Computed values

## non-crystalline InGaZnO4 formed by cooling at 3 kelvin per picosecond, O atom (bonded to 3 In and 1 Zn; 3.31 Å from the defect) at interstitial H (charge +1; as a hydroxyl; nearest metals Ga at 2.3 Å, Ga at 2.4 Å, In at 2.6 Å, Ga at 3.0 Å and Ga at 3.0 Å)
HSE06 on r2SCAN geometries results
remark: such values missed their lab check; a learned potential made the glass; the sign means little, as η is near 1
quadrupole coupling C_Q of ¹⁷O: 2.50 MHz

## a-InGaZnO (In:Ga:Zn = 2:1:2), O atom (bonded to 1 In and 3 Zn; 2.92 Å from the defect) at an O vacancy (charge 0; the missing O was bonded to 1 In, 1 Ga and 1 Zn; nearest metals Zn at 1.7 Å, In at 1.8 Å, Ga at 2.4 Å, Zn at 2.9 Å and In at 3.2 Å)
HSE06 on r2SCAN geometries results
remark: such values missed their lab check; a learned potential made the glass
quadrupole coupling C_Q of ¹⁷O: -2.47 MHz

## amorphous In-Ga-Zn oxide (In:Ga:Zn = 4:1:1), O atom (bonded to 3 In; 3.25 Å from the defect) at an O vacancy holding one H (charge -1; as H on metal; the missing O was bonded to 4 In; nearest metals Ga at 1.7 Å, In at 1.7 Å, In at 1.8 Å, In at 3.2 Å and Zn at 3.6 Å)
HSE06 on r2SCAN geometries results
remark: such values missed their lab check; a learned potential made the glass; it may ionize in a larger cell; metals trap two of the electrons, and in HSE06 such forms are almost never as stable as charge +1
quadrupole coupling C_Q of ¹⁷O: 5.35 MHz

## amorphous In-Ga-Zn oxide (In:Ga:Zn = 10:1:1), O atom (bonded to 2 In and 1 Ga; 2.76 Å from the defect) at an O vacancy holding two H (charge +2; as one H on metal and a hydroxyl; the missing O was bonded to 3 In; nearest metals In at 1.8 Å, In at 2.3 Å, In at 2.3 Å, In at 3.2 Å and In at 3.6 Å)
HSE06 on r2SCAN geometries results
remark: such values missed their lab check; a learned potential made the glass
quadrupole coupling C_Q of ¹⁷O: 6.39 MHz

## a-InGaZnO (In:Ga:Zn = 4:2:3), O atom (bonded to 2 In, 1 Ga and 1 Zn; 3.08 Å from the defect) at an O vacancy (charge 0; the missing O was bonded to 1 In, 1 Ga and 2 Zn; nearest metals Ga at 1.7 Å, Zn at 1.9 Å, Zn at 2.0 Å, In at 2.9 Å and Ga at 3.2 Å)
LAK on r2SCAN geometries results
remark: such values missed their lab check; a learned potential made the glass; the sign means little, as η is near 1
quadrupole coupling C_Q of ¹⁷O: -2.60 MHz

## Ga2O3 with an amorphous structure, O atom (bonded to 3 Ga at 1.84 to 1.91 Å) (the lower in coupling of 2 such), defect-free, melt-quenched sample 1
LAK on r2SCAN geometries results
remark: such values missed their lab check; a learned potential made the glass
quadrupole coupling C_Q of ¹⁷O: 4.26 MHz

## a-InGaZnO (In:Ga:Zn = 2:1:1), O atom (neighbours In at 2.09 Å (which has 5 O), In at 2.12 Å (4 O), In at 2.18 Å (6 O), In at 2.53 Å (6 O); 2.87 Å from the defect) at interstitial H (charge -1; as H on metal; nearest metals In at 1.7 Å, Zn at 2.3 Å, Ga at 3.0 Å, In at 3.4 Å and In at 3.4 Å)
HSE06 on r2SCAN geometries results
remark: such values missed their lab check; a learned potential made the glass; usually not the lowest form at this charge
quadrupole coupling C_Q of ¹⁷O: 3.70 MHz
field-gradient asymmetry η: 0.35

## In2O3 with an amorphous structure, O atom (bonded to 3 In; 3.18 Å from the defect) at an O vacancy holding one H (charge -1; as H on metal; the missing O was bonded to 3 In; nearest metals In at 1.4 Å, In at 1.9 Å, In at 2.3 Å, In at 3.1 Å and In at 3.8 Å)
HSE06 on r2SCAN geometries results
remark: such values missed their lab check; a learned potential made the glass; metals trap two of the electrons, and in HSE06 such forms are almost never as stable as charge +1
quadrupole coupling C_Q of ¹⁷O: 4.75 MHz

## amorphous In-Ga-Zn oxide (In:Ga:Zn = 1:3:2), O atom (bonded to 2 Ga and 1 Zn; 3.74 Å from the defect) at an O vacancy (charge +2; the missing O was bonded to 1 Ga and 2 Zn; nearest metals Zn at 2.4 Å, Zn at 2.6 Å, Ga at 2.8 Å, Ga at 3.4 Å and Ga at 3.4 Å)
HSE06 on r2SCAN geometries results
remark: such values missed their lab check; a learned potential made the glass
quadrupole coupling C_Q of ¹⁷O: 6.66 MHz